Compound & Space group & Method & Single-crystal elastic constant C44 [GPa] \\
\hline
rhombohedral CoLa$_2$Si & R3m & GGA-PBEsol & 3.52 \\